Computed values

* diamond-cubic germanium (Fd-3m, No. 227), interstitial Na (Na(i)), in the lowest form on its migration path: PBEsol (remark: the same calculation in r2SCAN missed its lab check) relaxation volume (charge +1, Fermi level at the valence band top) 17.9 Å³, relaxation volume (charge +1, Fermi level at the conduction band bottom) 25.0 Å³
* restructured amorphous SiO2 surface bearing OH groups following uptake of 0.7 HF per nm², reaction HF(g) → HF(surface, split or whole), 1.45 nm² cell: RPA@PBEsol//r2SCAN+rVV10 (remark: not checked against measurements; a rebuilt layer, which a real surface needn't reach; one patch of a glass that a learned potential made) mean reaction energy (from zero up to this coverage) -1.08 eV
* amorphous InGaZnO4 with 6.9 OH groups/nm², surface Zn atom (bonded to 4 O; 1.5 Å below the adsorbate-free surface's top heavy atom) beside the adsorbed product of the step O-H* + O-Mg(C5H5)* → (O)2Mg* + CpH (earlier: MgCp2 binds at O-H and loses Cp as CpH), coverage 0.86 per nm²: r2SCAN ΔSCF on r2SCAN+rVV10 geometries (remark: its lab check passed, but had no case like this; one small patch, and a learned potential made the glass; the surface is metastable, as it has a lower form; its calibration, in a metal, may not carry over; the product may have lower forms) core-level Zn 2p3/2 binding energy (from the vacuum level of the adsorbate-free surface, calibrated to one measured line) 1025.95 eV
* Cu (Fm-3m), Na migration by the vacancy mechanism, on Cu's site, paired with a vacancy of Cu: RPBE on r2SCAN geometries (remark: not checked against measurements) migration barrier (in all three dimensions) 0.67 eV, top of the highest hop in which the guest moves (above the lowest guest-vacancy pair) 0.08 eV, solute-vacancy binding energy (positive if they attract) 0.32 eV
* gas-phase dissociative ionization e⁻ + Ru(allyl)I(CO)2 → RuI(CO)2⁺ + allyl + 2 e⁻: r2SCAN-D4//ωB97X-D3(BJ) (remark: not checked against measurements) thermochemical threshold energy at 0 K 10.74 eV
* ligand-dissociation step Ru(cyclo[C(CHCH3)CHCHCHCH])* ⟶ Ru* + cyclo[C(CHCH3)CHCHCHCH]* at the Ru(0001) surface: optB88-vdW//rev-vdW-DF2 (remark: this method puts whole depositions too far uphill) reaction energy (each species adsorbed separately) -0.51 eV
* Si(100)-(2×1):H,OH with one of each on every dimer and all OH along the same edge of the row, C atom (in C7H6O; bonded to H, O and C, and to Si of the surface) of reacted benzaldehyde (inserted into a surface Si-Si bond), coverage 0.85 per nm²: HSE06 ΔSCF on r2SCAN+rVV10 geometries (remark: not checked against measurements; other products may be lower) core-level C 1s binding-energy shift (relative to C bonded to H, O and C in gaseous benzaldehyde) -2.99 eV
* Br atom loss from gaseous MoCl3Br to form MoCl3: r2SCAN-D4//ωB97X-D3(BJ) (remark: not checked against measurements) bond dissociation energy at 0 K 3.08 eV
* bare Ir(111) slab, reacted N2O (split into N2 (on Ir) and O (on Ir)), coverage 0.98 per nm²: r2SCAN on r2SCAN+rVV10 geometries (remark: other products may be lower) work function with the adsorbate 5.56 eV
* ZrF4 (β polymorph), (100) surface, reaction Zr(C2H5)* + 3 F* → Zr vacancy + ZrF3(C2H5)(g) at a top Zr atom (originally bonded to 6 F), 1.54 nm² cell: rev-vdW-DF2//r2SCAN+rVV10 (remark: not checked against measurements) desorption energy of the etch product 2.80 eV
* amorphous Si3N4 with 4.3 NH2 and 4.3 NH per nm², O atom (bonded to C, and to Si of the surface) of intact adsorbed MeCHO, coverage 0.86 per nm²: r2SCAN ΔSCF on r2SCAN+rVV10 geometries (remark: not checked against measurements; one small patch, and a learned potential made the glass; the surface is metastable, as it has a lower form; at best metastable, as a reacted form is lower) core-level O 1s binding-energy shift (relative to O bonded to C in gaseous MeCHO) -3.41 eV, initial-state part of the O 1s shift (relative to O bonded to C in gaseous MeCHO) -1.61 eV, final-state (screening) part of the O 1s shift (relative to O bonded to C in gaseous MeCHO) -1.80 eV
* amorphous In-Ga-Zn-O (In:Ga:Zn = 1:4:1), Ga atom (bonded to 4 O; 3.58 Å from the defect) at interstitial H (charge +1; as a hydroxyl; nearest metals Ga at 2.5 Å, Zn at 2.5 Å, In at 3.0 Å, Ga at 3.4 Å and In at 3.4 Å): LAK on r2SCAN geometries (remark: such values missed their lab check; a learned potential made the glass) quadrupole coupling C_Q of ⁷¹Ga 19.6 MHz
* amorphous In-Ga-Zn-O (In:Ga:Zn = 1:3:2), O atom (bonded to 1 Ga and 2 Zn at 1.81 to 1.92 Å), defect-free, quenched sample 7: HSE06 on r2SCAN geometries (remark: such values missed their lab check; a learned potential made the glass) quadrupole coupling C_Q of ¹⁷O 5.88 MHz
* gaseous GaBr3(CO), name: tribromo(carbonyl)gallium: ωB97M-V//ωB97X-D3(BJ) (remark: not checked against measurements) vertical ionization energy 10.62 eV, adiabatic ionization energy 9.97 eV, vertical electron affinity 0.19 eV, adiabatic electron affinity 1.88 eV, anion vertical detachment energy 3.06 eV
* second transition state in the aqueous cleavage of the Si-O bond of Si(OH)3-OTi(OH)3 (a cluster model of a silicate of Ti) by F⁻, 3 further explicit waters, etchant at 1 mol/L, associative path; at this point: Si-O breaks: B3LYP-D4/C-PCM Si-O distance (bond to the leaving group) 2.266 Å, magnitude of the imaginary frequency 188 cm-1
* tungsten (W) (Im-3m, No. 229), Ir on W's site at the top of the slip by 1/2[1-11] on (110): RPBE on r2SCAN geometries (remark: not checked against measurements) segregation energy (on the site nearest the fault plane, negative if bound) -1.019 eV
* aqueous Si(OH)3-CH2SiH3 + H3O⁺ acid hydrolysis reaction (Si–C cleavage, cluster model of SiC or SiCO), 6 further explicit waters, etchant at 1 mol/L, direct path with no adduct: r2SCAN-D4/SMD//B3LYP-D4 (remark: this method missed its lab check; probably too high, as the hydronium must stay beside the bond) Gibbs energy barrier at 25 °C (largest rise from the reactants or any minimum reached first) 140.1 kJ/mol, log10 of the Eyring rate per bond in s⁻¹ (25 °C, 1 mol/L of etchant) -11.7
* second intermediate along the reaction coordinate for Si–Ge cleavage by OH⁻ in water (SiGe modeled as a Si(GeH3)2F-GeH3 cluster), 3 further explicit waters, etchant at 1 mol/L, associative path; at this point: with the bond broken and a new group on the center: ωB97M-V/SMD//B3LYP-D4 intrinsic atomic orbital charge on the central Si 1.17 e, intrinsic atomic orbital charge on the leaving Ge -0.42 e, Si-O Wiberg bond order (new bond) 0.80
* p(2×1)-O/Mo(110) (0.5 ML, threefold hollow), surface Mo atom (bonded to O and 10 Mo, and to 2 F of the adsorbate; 1.1 Å below the adsorbate-free surface's top heavy atom) beside intact adsorbed MoF6, coverage 0.89 per nm²: r2SCAN+rVV10 (remark: partly dissociated, with a bond stretched by over 18%; at best metastable, as a reacted form is lower; a bond of the surface opens) bond length Mo-O 2.07 Å, shortest bond length Mo-Mo 2.62 Å, longest bond length Mo-Mo 3.17 Å, shortest bond length Mo-F (to the adsorbate) 2.19 Å, longest bond length Mo-F (to the adsorbate) 2.34 Å
* bare α-Al2O3(0001), O atom (bonded to H and C, and to Al of the surface) of intact adsorbed iPrOH, coverage 0.73 per nm²: HSE06 ΔSCF on r2SCAN+rVV10 geometries core-level O 1s binding energy (from the vacuum level of the adsorbate-free surface, calibrated to one measured line) 539.79 eV, core-level O 1s binding-energy shift (relative to the substrate's own line) 4.55 eV
* a free-standing (110) film of 12 cation layers cut from anatase (I41/amd) TiO2, bare: r2SCAN on r2SCAN+rVV10 geometries (remark: not checked against measurements; these methods wrongly put other TiO2 phases below rutile) energy relative to the bulk rutile (P42/mnm) phase 308.7 meV per cation, energy of the crystal that it was cut from relative to the bulk rutile (P42/mnm) phase -42.5 meV per cation
* reaction AuCl(g) + e⁻ → Au⁺(g) + Cl⁻(g) + e⁻: B2GP-PLYP-D3(BJ)//ωB97X-D3(BJ) (remark: not checked against measurements) thermochemical threshold energy at 0 K 8.56 eV
* unsupported 5-cation-layer HfO2 (111) slab cleaved from the centrosymmetric orthorhombic Pbcn phase, indexed on a 4.9 × 5.7 × 5.2 Å cell, bare: LDA on r2SCAN+rVV10 geometries (remark: not checked against measurements) surface energy (mean of both faces) 1.6 J/m², energy relative to the bulk monoclinic (P21/c) phase 656.9 meV per cation, energy of the crystal that it was cut from relative to the bulk monoclinic (P21/c) phase 184.9 meV per cation, magnitude of the difference between its faces' vacuum levels 0.00 eV
* CHCHCCHCH/Ni(111) adsorption system: rev-vdW-DF2 (remark: this method missed its lab check) formation energy (against CH4(g) and H2(g)) 5.02 eV